| Crystal | Space group | Method | Near-Fermi-level density of states (DOS, window half-width ≈ 0.4 eV) [states/eV per atom] | Spin polarisation in the vicinity of the Fermi level [%] | Largest on-site spin moment [μB] |
|---|---|---|---|---|---|
| orthorhombic FeCoPtNi | Pmmm, orthorhombic | DFT-LDA | 0.958 | -29.12 | 2.744 |